First-principles data

## Sr3Al2Ge4 (space group C2/m), (20-1) surface, ending in Sr over Ge
r2SCAN results
Δz of surface Sr (positive away from the slab center): -0.22 angstrom

## cubic YbB6 (ytterbium hexaboride) (space group Pm-3m, #221), (1 1 1) surface, top layer 3 B, then Yb
r2SCAN results
Δz of surface B (positive away from the slab center): -0.16 angstrom